Calculated properties

With r²SCAN+rVV10, we obtain for C14H9ClN2 (P21) an effective electron mass in the b direction of 5.1 mₑ and a m$_e$* (2° from [100]) of 23 mₑ.
With r²SCAN+rVV10, we obtain for monoclinic Br1 In2 S1 (No. 12) a conduction-band effective mass at 18° from [10$\bar{1}$] of 0.34 mₑ, an effective electron mass in the b direction of 0.37 mₑ and a conduction-band effective mass at 15° from [101] of 0.48 mₑ.
Calculations on rhombohedral Ag3 Au1 S2 (No. 155) with r2SCAN yield an electron mass m* in the basal (ab) plane of 0.77 mₑ and an effective electron mass in the c direction of 0.33 mₑ.
With r2SCAN, we obtain for monoclinic N4 Na2 Th1 U1 (No. 10) an effective electron mass in the b direction of 3.7 mₑ, a m$_e$* at 18° from c of 5.8 mₑ and an electron effective mass at 18° from the normal to the bc plane of 16 mₑ.
With r²SCAN+U, we obtain for SrVO3 (P-1) a m$_e$* at 13° from c of 8.4 mₑ, an effective electron mass at 13° to the b* axis of 28 mₑ and an electron effective mass at 5° from the normal to the bc plane of 38 mₑ.
Calculations on monoclinic Cl4 Np1 O2 Tl2 (No. 12) with r²SCAN+rVV10 yield an effective electron mass in the b direction of 2.9 mₑ and a m$_e$* at 3° from c of 39 mₑ.
Calculations on orthorhombic Cl1 Cu1 La1 Nb2 O7 (No. 55) with r2SCAN yield an effective electron mass in the b direction of 0.95 mₑ and an effective electron mass in the a direction of 4.2 mₑ.
With r²SCAN+rVV10, we obtain for Sr8As5Cl (I-4) an electron mass m* in the basal (ab) plane of 0.58 mₑ and an effective electron mass in the c direction of 0.18 mₑ.
With r²SCAN+rVV10, we obtain for Y2ScIn3Se6 (C2/m) an effective electron mass in the a direction of 0.58 mₑ, an effective electron mass in the b direction of 0.73 mₑ and a m$_e$* (⊥ ab) of 11 mₑ.
With r²SCAN+rVV10, we obtain for C14H14Cu2I2N4 (C2/c) a m$_e$* at 16° from c of 3.3 mₑ, an electron effective mass at 16° from the normal to the bc plane of 12 mₑ and an effective electron mass in the b direction of 14 mₑ.
Calculations on orthorhombic magnesium sulphate (No. 62) with r2SCAN yield an effective electron mass in the a direction of 0.48 mₑ, an effective electron mass in the c direction of 0.51 mₑ and an effective electron mass in the b direction of 0.57 mₑ.
Calculations on orthorhombic Ge1 Li1 Ni1 O4 (No. 74) with r²SCAN+U yield an effective electron mass in the b direction of 1.6 mₑ, an effective electron mass in the a direction of 2.7 mₑ and an effective electron mass in the c direction of 2.9 mₑ.
With r2SCAN, we obtain for orthorhombic F1 O7 Ta3 (No. 65) an effective electron mass in the c direction of 0.26 mₑ, an effective electron mass in the a direction of 0.87 mₑ and an effective electron mass in the b direction of 1.0 mₑ.
With r²SCAN+rVV10, we obtain for monoclinic Ba2 Cl7 Eu1 (No. 14) an effective electron mass in the a direction of 7.9 mₑ, an effective electron mass in the b direction of 11 mₑ and a m$_e$* (⊥ ab) of 49 mₑ.
Calculations on orthorhombic titania (No. 62) with r2SCAN yield an effective electron mass in the b direction of 1.8 mₑ, an effective electron mass in the a direction of 3.7 mₑ and an effective electron mass in the c direction of 4.9 mₑ. In the lab, TiO2 (anatase, I41/amd) shows an electron mass of 1 m_e (approximate) and an electron mass of 1 m_e (smallest effective mass, slightly oxygen-deficient).
With r2SCAN, we obtain for orthorhombic calcium difluoride (No. 62) an effective electron mass in the b direction of 0.64 mₑ, an effective electron mass in the c direction of 0.67 mₑ and an effective electron mass in the a direction of 0.72 mₑ.